Computed values

LDA gives InGaSSe (Cm) (remark: doubtful: it relaxed to a cell whose proportions differ from the given one's by over 8%) a theoretical energy gap of 0.98 eV. HSE06 predicts that CaIrMnSi2 (I-4m2, no. 119) has a polycrystalline transverse sound velocity of 3.212 km s⁻¹ and a Debye temperature from elastic wave velocities of 411.9 K. PET-MAD-S 1.6 (machine-learned potential) predicts that IrCu8 (I4/mmm) (+0.75% uniaxial strain along [110]) has a strain energy of 0.187 meV per atom and a stress along the uniaxial loading direction (positive for tension) of 0.681 GPa. B3PW91 predicts that CdHgSe2 (Cm) (-0.75% biaxial strain in the (001) plane) has a theoretical minimum direct band gap of 0.907 eV. MACE-MPA-0 (machine-learned potential) predicts that TaSb2N3 (P4/mmm, no. 123) has a C44 of 13.74 GPa and a Poisson's ratio (Hill) of 0.328. PET-OMAD-S (machine-learned potential) predicts that VPd2Zn (P4/mmm, no. 123) has a volume per atom of 13.7 Å³/atom. r²SCAN predicts that MoCo3Si4 (R3) has an enthalpy of formation of -0.31 eV atom⁻¹. r²SCAN+SOC gives alpha-Ta2C a density of states within about 0.4 eV of the Fermi energy of 0.216 states/eV per atom. rSCAN gives Mo4GaGeC2 (P-6m2, no. 187) a density of states within about 0.2 eV of the Fermi energy of 0.512 states/eV per atom. PET-OMat-S (machine-learned potential) predicts that MnCo2Pd (P4mm, no. 99) (under 9 GPa) has a volume per atom of 12.2 Å³/atom. PBEsol gives V6Mn4CoPd (I4/mmm, no. 139) a ρ_calc of 8.020 g/cm³, an average nearest-neighbor distance of 2.462 angstrom, a lattice parameter a of 3.963 angstrom, a unit-cell edge length c of 18.21 angstrom, a mean interatomic distance between cobalt and its 8 nearest neighbouring atoms of 2.617 angstrom and a mean interatomic distance between palladium and its 8 nearest neighbouring atoms of 2.617 angstrom. SevenNet-0 (machine-learned potential) gives Rb2CdF2Cl2 (I4/mmm, no. 139) a volume per atom of 25.2 Å³/atom. PBEsol predicts that Ga7P5Sb2 (R3m, no. 160) (at the lattice parameters of In7P5Sb2) has a lowest zone-centre optic mode frequency (negative when imaginary) of 31.08 cm^-1. GW (G0W0@r²SCAN) gives H2InI2Br3 (P1, no. 1) a theoretical energy gap of 4.80 eV. SOGGA11 predicts that InLaCuGa2 (I-4m2, no. 119) has a density of states within about 0.2 eV of the Fermi energy of 0.285 states/eV per atom. HSE06 predicts that WNb2CN2 (Amm2, no. 38) (remark: doubtful: it includes the strain energy of another functional's geometry) has an enthalpy of formation of -0.84 eV atom⁻¹.